DFT results

Calculations on La4SnPbO10 [P2/m, monoclinic] with r2SCAN+D3(BJ) yield a hole mass (harmonic mean over directions) of 1.862 m_e.